Q: What does optB86b-vdW on r2SCAN geometries give for Al solute in NbN [P-6m2] (rich conditions defined by equilibrium with the elemental solids or by vacancy formation energies falling to zero, other intermetallic or compound phases disregarded) (remark: the same calculation in r2SCAN missed its lab check)?
A: The Nb-rich equilibrium activation enthalpy of diffusion via V_Nb, with its most stable site as the zero of energy is 5.98 eV and the N-rich equilibrium activation enthalpy of diffusion via V_Nb, with its most stable site as the zero of energy is 3.31 eV.

Task: estimate the RPBE on r2SCAN geometries result for Ag solute in Nb<sub>2</sub>N [P-31m] (rich conditions defined by equilibrium with the elemental solids or by vacancy formation energies falling to zero, other intermetallic or compound phases disregarded) (remark: the same calculation in r2SCAN missed its lab check).
Answer: Nb-rich equilibrium activation enthalpy of diffusion via V_Nb, with its most stable site as the zero of energy 5.53 eV and N-rich equilibrium activation enthalpy of diffusion via V_Nb, with its most stable site as the zero of energy 4.31 eV